DFT results

ordered W₀.₇₅Mo₀.₂₅Se₁.₅Te₀.₅ (Pm), -2.4% equibiaxial strain in (001), other strain components zero by PBE => theoretical E_g 0.78 eV
ordered RuGe₀.₅Si₀.₅ (P2₁), -3% equibiaxial strain in (001), other strain components zero by PBEsol => mean distance to the closest neighbouring atom 2.378 Å, shortest Ge nearest-neighbour distance 2.400 Å, d_max from Ge to its first coordination shell 2.954 Å
ordered W₀.₅Mo₀.₅O₂ (P-6m2), uniaxial [1-100] strain of +1% by r2SCAN+rVV10 => volume 11.4 Å³ per atom
Hf3N2O3 (Cmc21) by PBE => volume 14.3 Å³ per atom
rock-salt BaS, uniaxially strained by +2% along [110], zero transverse strain by PBEsol => energy relative to the unstrained structure 2.696 meV/atom, σ_uniaxial (tensile > 0) 1.513 GPa
Hf₃SiGe₂O₁₂ (P2) by HSE06 => theoretical minimum direct energy gap 6.060 eV
PbSnO3 (Pm-3m), at 5 GPa by rev-vdW-DF2 => electron effective mass 0.26 mₑ
ordered WGe₀.₅Si₀.₅O₄ (C2/m) by r2SCAN => density ρ 8.410 g/cm³, mean distance to the closest neighbouring atom 1.837 Å, lattice parameter a 9.263 Å, cell length b 5.478 Å, c 4.646 Å, interaxial angle β in the conventional cell 92.40 degrees
Ni3Pb2S2 (R-3m), -1% biaxial strain in the (0001) plane by PET-OMat-S (machine-learned potential) => energy relative to the unstrained structure 1.184 meV/atom, mean in-plane normal stress in the tension-positive convention -1.076 GPa
GaIn₂AsSb₂ (Imm2) by PBE => density ρ 5.358 g/cm³, mean distance to the closest neighbouring atom 2.657 Å, lattice parameter a 4.477 Å, cell length b 13.49 Å, c 6.339 Å, mean distance d_avg of the 4 nearest atoms from the As site 2.642 Å
monoclinic NiP₂ by WC (remark: doubtful: the gap is so narrow that the bands may be inverted) => electron effective mass 0.09 mₑ
wurtzite SiC, initial structure: wurtzite by vdW-DF-C09 (remark: doubtful: it includes the strain energy of another functional's geometry) => relative total energy (R3m phase taken as zero) 4.90 meV/atom
TaSc₃O₇ (C222₁), -0.8% (010) biaxial strain by PBE => direction-averaged hole mass m_h (harmonic mean) 1.874 mₑ
ordered HgSe₀.₄Te₀.₆ (R3m) by Stillinger-Weber (force field) (remark: without LO-TO splitting) => highest optical phonon frequency at Γ 206 cm⁻¹
ordered PbS₀.₂₅Se₀.₂₅Te₀.₅ (Pm) by rev-vdW-DF2 => theoretical E_g 0.42 eV
HfZrO4 (Pmn21), at 20 GPa by r2SCAN => direction-averaged hole mass m_h (harmonic mean) 2.282 mₑ
ordered Na₀.₅Li₀.₅H (P4/mmm) by GW (G0W0@PBE) => theoretical E_g 5.78 eV
CaH2O2, sheet by LDA => theoretical minimum direct energy gap 4.494 eV
MgTe (P6₃mc), P = 4.5 GPa by PBE => direction-averaged hole mass m_h (harmonic mean) 0.470 mₑ
NiAl (R-3m), +1.6% biaxial strain in the (0001) plane, other dimensions held by PBE (remark: without LO-TO splitting) => highest optical phonon frequency at Γ 325 cm⁻¹
Zn₂CaN₂ (P2/m) by PBEsol => volume 13.2 Å³ per atom
Pt₂CoSi₆ (Immm) by LDA (remark: doubtful: it includes the strain energy of another functional's geometry) => heat of formation -0.56 eV per atom
Cs2CuAsBr6 (Fm-3m) by PBE (remark: doubtful: the gap is so narrow that the bands may be inverted) => direction-averaged hole mass m_h (harmonic mean) 0.398 mₑ
HgRh₂Ag₄Si (R3m) by LDA => heat of formation 0.00 eV per atom
CrAgS₂ (R3m), uniaxially strained by +2% along [0001], zero transverse strain by r2SCAN+rVV10 => total magnetic moment per atom 0.75 Bohr magnetons per atom
Al₃P₂As (P3m1), uniaxial [0001] strain of +0.75% by PBEsol => lattice parameter a 3.911 Å, c 9.667 Å, density ρ 2.824 g/cm³, mean distance to the closest neighbouring atom 2.389 Å, shortest Al nearest-neighbour distance 2.378 Å, d_max from Al to its first coordination shell 2.464 Å
Ga6AlSb7 (Imm2) by MACE-MPA-0 (machine-learned potential) => volume 29.8 Å³ per atom
LaMnF7 (P21) by PBE+U => highest spin magnetic moment among all atomic sites 2.950 μB
Ba3NbV2O9 (P1) by PBE+U => volume 14.0 Å³ per atom
SnSiGe2 (P3m1), +1.2% uniaxial strain along [11-20] by PBE => lattice parameter a 4.179 Å, c 13.70 Å, density ρ 4.646 g/cm³, mean distance to the closest neighbouring atom 2.511 Å, shortest Ge nearest-neighbour distance 2.420 Å, d_max from Ge to its first coordination shell 2.684 Å
CrTiO₃ (R32), +1% (0001) biaxial strain by SevenNet-l3i5 (machine-learned potential) => energy relative to the unstrained structure 1.553 meV/atom, mean in-plane normal stress in the tension-positive convention 2.278 GPa
W2ZrTiN4 (Pmm2) by r2SCAN (remark: doubtful: it includes the strain energy of another functional's geometry) => heat of formation -0.93 eV per atom